Simulation summary

[r2SCAN+rVV10] hexagonal La2O3(0001) surface with a hydroxyl density of 10.0 OH/nm², reaction Ru(tmm)(CO)3 → RuC7H6O3* (in which the surface's O-H bond parts; Ru(tmm)(CO)3 = tricarbonyl(trimethylenemethane)ruthenium) at a full inhibitor layer of aniline (bound by aniline + OH* → C6H6N* + H2O; 3.3 per nm²), less one molecule per cell,, 1.20 nm² cell (remark: the slab has a lower form; the surface has many forms, and lower ones may exist): C–O distance of the forming or breaking bond in the activated complex = 1.83 Å, O–H distance of the forming or breaking bond in the activated complex = 0.97 Å
[r2SCAN+rVV10] hydroxyl-covered wurtzite ZnO(0001) (bridging OH coverage 5.6 nm⁻²), reaction Ru(tmm)(CO)3 → RuC7H6O3* (in which the surface's O-H bond parts; Ru(tmm)(CO)3 = tricarbonyl(trimethylenemethane)ruthenium) at a full inhibitor layer of (dimethylamino)trimethylsilane (bound by SiMe3(NMe2) + H* → SiC3H9* + C2H7N; 2.8 per nm²), 1.44 nm² cell (remark: the polar slab has an unscreened field): C–O distance of the forming or breaking bond in the activated complex = 1.91 Å, O–H distance of the forming or breaking bond in the activated complex = 0.97 Å